{"formula": "monoclinic AlCuSSe", "sg": "C2/m, monoclinic", "xc": "PET-OMAD-S (machine-learned potential)", "shear modulus (Hill average) [GPa]": 29.41, "Young's modulus (Hill average) [GPa]": 78.05, "Poisson's ratio (Hill average)": 0.327, "longitudinal speed of sound in a polycrystal [km/s]": 4.944, "transverse speed of sound in a polycrystal [km/s]": 2.506, "elastic Debye temperature [K]": 319.9}
{"formula": "rhombohedral LuOF", "sg": "R-3m, rhombohedral", "case": "lattice fixed to that of DyOF", "xc": "DFT (PBEsol)", "shear modulus (Hill average) [GPa]": 55.29, "Young's modulus (Hill average) [GPa]": 141.8, "elastic constant C11 [GPa]": 200.9, "elastic constant C12 [GPa]": 78.01, "elastic constant C13 [GPa]": 75.38}
{"formula": "hexagonal Cs2AgAuSe2", "sg": "P-6m2, hexagonal", "xc": "WC", "shear modulus (Hill average) [GPa]": 17.12, "Young's modulus (Hill average) [GPa]": 44.02, "elastic constant C11 [GPa]": 75.56, "elastic constant C12 [GPa]": 42.00, "elastic constant C13 [GPa]": 14.21, "elastic constant C33 [GPa]": 42.09}
{"formula": "orthorhombic Sc5Bi4Se", "sg": "Immm, orthorhombic", "xc": "SevenNet-l3i5 (machine-learned potential)", "shear modulus (Hill average) [GPa]": 26.42, "Young's modulus (Hill average) [GPa]": 69.20, "Poisson's ratio (Hill average)": 0.310, "longitudinal speed of sound in a polycrystal [km/s]": 3.610, "transverse speed of sound in a polycrystal [km/s]": 1.896, "elastic Debye temperature [K]": 213.8}
{"formula": "La4AgO7", "sg": "C2/m", "xc": "SevenNet-0 (machine-learned potential)", "shear modulus (Hill average) [GPa]": 37.52, "Young's modulus (Hill average) [GPa]": 99.43, "Poisson's ratio (Hill average)": 0.325, "longitudinal speed of sound in a polycrystal [km/s]": 4.661, "transverse speed of sound in a polycrystal [km/s]": 2.373, "elastic Debye temperature [K]": 313.5}
{"formula": "cubic AgCu7", "sg": "Fm-3m, cubic", "xc": "EAM (force field)", "shear modulus (Hill average) [GPa]": 20.90, "Young's modulus (Hill average) [GPa]": 59.07, "elastic constant C11 [GPa]": 121.5, "elastic constant C12 [GPa]": 108.6, "elastic constant C44 [GPa]": 43.50, "Poisson's ratio (Hill average)": 0.413}
{"formula": "monoclinic Co10CuPd", "sg": "Cm, monoclinic", "xc": "EAM (force field)", "shear modulus (Hill average) [GPa]": 59.80, "Young's modulus (Hill average) [GPa]": 161.4, "Poisson's ratio (Hill average)": 0.349, "longitudinal speed of sound in a polycrystal [km/s]": 5.323, "transverse speed of sound in a polycrystal [km/s]": 2.562, "elastic Debye temperature [K]": 379.5}
{"formula": "cubic LaHg2Tl", "sg": "Fm-3m, cubic", "xc": "PET-MAD-S 1.6 (machine-learned potential)", "shear modulus (Hill average) [GPa]": 9.41, "Young's modulus (Hill average) [GPa]": 26.60, "elastic constant C11 [GPa]": 55.37, "elastic constant C12 [GPa]": 48.57, "elastic constant C44 [GPa]": 18.06, "Poisson's ratio (Hill average)": 0.413}
{"formula": "orthorhombic PbMgSn2S4", "sg": "Cmmm, orthorhombic", "case": "lattice fixed to that of PbMgSn2Se4", "xc": "MACE-MPA-0 (machine-learned potential)", "shear modulus (Hill average) [GPa]": 17.05, "Young's modulus (Hill average) [GPa]": 43.23, "Poisson's ratio (Hill average)": 0.268, "longitudinal speed of sound in a polycrystal [km/s]": 3.400, "transverse speed of sound in a polycrystal [km/s]": 1.913, "elastic Debye temperature [K]": 212.3}
{"formula": "WFeB2", "sg": "Pnma", "xc": "PET-OMat-S (machine-learned potential)", "shear modulus (Hill average) [GPa]": 182.1, "Young's modulus (Hill average) [GPa]": 458.1, "highest zone-centre vibration of the computed cell [cm⁻¹]": 887.4, "Poisson's ratio (Hill average)": 0.258, "longitudinal speed of sound in a polycrystal [km/s]": 6.888, "transverse speed of sound in a polycrystal [km/s]": 3.937}
{"formula": "tetragonal CsAgO", "sg": "I4/mmm, tetragonal", "case": "lattice fixed to that of CsAuO", "xc": "r2SCAN meta-GGA", "shear modulus (Hill average) [GPa]": 9.32, "Young's modulus (Hill average) [GPa]": 24.89, "elastic constant C11 [GPa]": 41.95, "elastic constant C12 [GPa]": 18.24, "elastic constant C13 [GPa]": 14.77}
{"formula": "rhombohedral ordered Na0.5Li0.5SnCl3", "sg": "R3, rhombohedral", "xc": "MACE-MPA-0 (machine-learned potential)", "shear modulus (Hill average) [GPa]": 3.63, "Young's modulus (Hill average) [GPa]": 9.35, "elastic constant C11 [GPa]": 17.59, "elastic constant C12 [GPa]": 9.98, "elastic constant C13 [GPa]": 2.04, "elastic constant C33 [GPa]": 9.63}